Simulation summary

The etch step (*Si)2(*SiH)Si• + CH3Cl(g) → (*Si)2(*SiH)SiCl + CH3(g) (the dangling bond taking Cl from CH3Cl) on (2×1)-reconstructed Si(100) surface with each dimer atom capped by a single H (1.18 nm² cell) was studied in transition-state theory on HSE06-D3(BJ)//r²SCAN+rVV10 with a ωB97M-V cluster correction (remark: r2SCAN+rVV10 missed its lab check on barriers; semilocal DFT tends to lower or remove radicals' barriers), where its log₁₀[r(1 Torr, 25 °C)/s⁻¹] for reaction from the gas phase (r per free site) equals -2.5, its log₁₀[r(1 Torr, 250 °C)/s⁻¹] for reaction from the gas phase (r per free site) equals 0.2, its log₁₀[r(1 Torr, 600 °C)/s⁻¹] for reaction from the gas phase (r per free site) equals 1.9, its log10 of the rate constant in s⁻¹ for reaction from the adsorbed state at 25 °C equals 3.0, its log10 of the rate constant in s⁻¹ for reaction from the adsorbed state at 250 °C equals 7.1 and its log10 of the rate constant in s⁻¹ for reaction from the adsorbed state at 600 °C equals 9.4.
Within LAK on r²SCAN geometries, a Zn atom (bonded to 5 O; 2.67 Å from the defect) at an O vacancy (charge 0; the missing O was bonded to 1 In, 1 Ga and 1 Zn; nearest metals In at 1.8 Å, Ga at 2.5 Å, Zn at 2.6 Å, Zn at 2.7 Å and In at 3.3 Å) in amorphous indium gallium zinc oxide with an atomic ratio of In:Ga:Zn = 3:2:1 (remark: such values missed their lab check; a learned potential made the glass; it may ionize in a larger cell) is found to have a nuclear quadrupole coupling constant C_Q of ⁶⁷Zn of 28.7 MHz.
Within r²SCAN on HSE06 geometries, the Zn-vacancy pair (Zn$_\text{Al}$–V$_\text{O}$) in alpha-Al$_2$O$_3$ (charge 0, spin 1/2, about C1 symmetry, nucleus: Al with 5 O at 1.83 to 1.95 Å, 3.09 Å from the atom with the most spin) is found to have a ²⁷Al C$_Q$ of 6.52 MHz and a ∫(ρ↑ − ρ↓) dV over the atom's Voronoi cell of 0.190 electrons.
Within ωB97M-V/C-PCM//B3LYP-D4, aqueous-phase scission of the indium–phosphorus bond in In(OH)$_2$(H$_2$O)-PH$_2$ (a molecular model for InP) by H$_2$SO$_4$ (3 further explicit waters, etchant at 1 mol/L, its parts already together, a path on which the metal first binds the new group) (remark: this method missed its lab check; the change with temperature is unreliable; the metal has fewer neighbors than in many solids, so may react far more easily than its film; the metal may hold too few waters; ωB97M-V's barriers on metals are below measured ones) is found to have a log₁₀(k$_{TST}$/s⁻¹) per bond (80 °C, [preassociated etchant] = 1 M) of -1.8 and a log₁₀(k$_{TST}$/s⁻¹) per bond (160 °C, [preassociated etchant] = 1 M) of 0.7.
A Ga atom (neighbours O at 1.88, 1.91, 1.92 and 1.93 Å; H at 1.72 Å; nearest metal Ga at 2.83 Å; 1.72 Å from the defect) at interstitial H (charge -1; as H on metal; nearest metals Ga at 1.7 Å, In at 2.1 Å, Ga at 2.5 Å, Ga at 3.1 Å and Ga at 3.4 Å) in amorphous oxide of In and Ga in the atomic ratio 1:2 was studied in HSE06 on r²SCAN geometries (remark: such values missed their lab check; a learned potential made the glass; usually not the lowest form at this charge), where its C_Q (e²qQ/h) of ⁷¹Ga equals 23.3 MHz and its electric-field-gradient (EFG) asymmetry η equals 0.33.
Within r²SCAN on HSE06 geometries, the Ti-H pair (Ti$_\text{Hf}$–H$_\text{i}$) in ordered Hf$_{0.5}$Zr$_{0.5}$O$_2$ (Pc) (polar orthorhombic phase, Hf and Zr in alternate (001) planes, charge 0, spin 1/2, about C1 symmetry, nucleus: O with 1 Ti at 2.08 Å, 2 Zr at 2.12 to 2.23 Å and 1 Hf at 2.22 Å, 2.08 Å from the atom with the most spin) (remark: in a test radical the isotropic part was over 25% off the all-electron value) is found to have an isotropic part of the ¹⁷O hyperfine tensor of 1.84 MHz and an anisotropic ¹⁷O hyperfine coupling constant b (A∥ = a + 2b) of -1.72 MHz.
a ferroelectric o-phase (Pca21) HfO$_2$ (111) layer between two grounded Ru (0001) contacts (6 cation planes thick, hcp Ru strained to fit the film, abrupt single-domain model, polarization counted from cubic fluorite, with 1/2 O removed and 1/2 F added for each outermost cation at its top interface, polarized toward the top interface) was studied in PBEsol with a finer k-mesh on r²SCAN+rVV10 geometries (remark: the same calculation in HSE06 missed its lab check), where its electron Schottky barrier height with polarization pointing away from the interface equals 1.80 eV, its electron Schottky barrier height with polarization pointing toward the interface equals 1.90 eV, its hole barrier height for polarization directed away from the interface equals 2.54 eV and its hole Schottky barrier height with polarization pointing toward the interface equals 2.44 eV.
Within rev-vdW-DF2//r²SCAN+rVV10, the reaction O-H* + AlBr3 → O-AlBr2* + HBr (first ligand exchange) on hydroxylated monoclinic HfO2(-111), with 2.3 terminal OH and 2.3 bridging OH per nm² (1.31 nm² cell) (remark: r2SCAN+rVV10 missed its lab check on barriers; a lower path may exist; other bonds change too; the saddle covers only part of the step; the saddle may be that of another motion) is found to have a forward barrier relative to the initial state of the path of 1.03 eV, a transition-state energy relative to the separated reactants of -1.83 eV and an overall activation energy (maximum energy increase from any state to any later state, including desorption) of 1.13 eV.
W in solid solution in hexagonal HfB$_2$ (P6/mmm) (rich limits set by the pure elements or spontaneous vacancies, ignoring other compounds) was studied in r2SCAN (remark: this method missed its lab check; may not be converged with the cell's size; this route is in doubt), where its equilibrium activation energy for diffusion by the Hf vacancy mechanism, relative to its most stable site (Hf-rich limit) equals 10.99 eV and its equilibrium activation energy Q for diffusion via Hf vacancies in the B-rich limit, measured from its lowest-energy site equals 7.78 eV.
Within r²SCAN+rVV10, the reaction Si-O + NH3 → Si-NH2 + H-O of one molecule with one Si-O bond in La$_2$Si$_2$O$_7$ in non-crystalline form (at one 1.64 Å bond picked for a low product, with the attacked Si bonded to 4 O, and the leaving O to 1 Si and 2 La at angles of 86° and 165° to the bond, at the transition state) (remark: a learned potential made the glass; other bonds change too) is found to have a Si(attacked)–O(leaving) distance of 2.61 angstrom, a Si–N distance (attacked atom to the molecule's N) of 1.89 angstrom, a distance d(N–H) between the molecule's N and the H being transferred of 1.03 angstrom and an interatomic distance between the departing O and the migrating H of 2.11 angstrom.
the reaction Al(N(CH3)2)3* → Al(N(CH3)2)2* + N(CH3)2* on Al/Ni-terminated NiAl(110) precovered with 8.5 CO per nm² (1.64 nm² cell) was studied in optB88-vdW//rev-vdW-DF2 (remark: the same calculation in rev-vdW-DF2 missed its lab check on clean surfaces' barriers; the surface itself rearranges; it binds differently on the clean surface), where its transition-state destabilization relative to the clean surface, both energies referenced to the gas (positive = less stable) equals 1.82 eV.
Within HSE06, amorphous indium gallium oxide (In:Ga = 1:1 in atomic ratio) with interstitial oxygen (at a site where it rests at charge 0 as a peroxide ion, with O bonded to In at 2.26 Å, In at 2.31 Å, In at 2.41 Å, and O bonded to In at 2.16 Å, In at 2.30 Å, Fermi level at the conduction band minimum, against ½O2) (remark: a learned potential made the glass; not checked against measurements, and a related check on crystals missed; one site in one model) is found to have a ΔE$_f$ (charge 0) of 1.06 eV and a ΔE$_f$ (charge -2) of -1.13 eV.
Within r2SCAN, Ni diffusion via vacancies in cubic W (Pm$\bar{3}$n) (on W's site, paired with a vacancy of W) (remark: not checked against measurements) is found to have a barrier to migration parallel to the (001) plane of 3.07 eV, an upper bound on the 3D migration barrier of 3.09 eV, an E$_{saddle}$,max (solute hops) − E$_{min}$ (solute–vacancy pair) of 2.90 eV and an impurity–vacancy binding energy (positive if attractive) of 0.16 eV.
a Ga vacancy with added 2 H near the interface of SiO2 on the polar faces of GaN (3.3 Å into the GaN from interface 1, the Ga face, (0001), of GaN against SiO2) was studied in HISS (remark: one site in one model; not checked against measurements), where its ΔE(passivation) with H$_2$ molecules as the source or sink of atoms, for ε$_F$ at midgap in GaN (negative values exothermic) equals -5.28 eV.
a missing oxygen atom with 2 added hydrogen atoms near the Si(001)/Si$_4$O$_5$N$_2$ interface (0.6 Å into the amorphous Si4O5N2 from interface 1) was studied in HSE06 (remark: one site in one model; this method missed its lab check), where its a$_{iso}$ (29Si, atom with the most spin, q = +1) equals -1063.5 MHz.
Within DD-r²SCAN, Sc on Si's site next to interstitial O in 4H-SiC (P63mc) (in its lowest form at each charge) (remark: the spin is unsure; not checked against measurements) is found to have a minimum principal component of the elastic dipole tensor, charge state +1, Fermi level at the valence band maximum (positive for expansion) of 6.8 eV, a P$_2$ (principal elastic dipole components ordered P$_1$ ≤ P$_2$ ≤ P$_3$, positive = expansive), q = +1, E$_F$ = E$_{VBM}$ of 27.6 eV and a highest principal component of the elastic dipole tensor, P$_{max}$ (charge state +1, Fermi level at the valence band maximum, positive for expansion of the host) of 44.1 eV.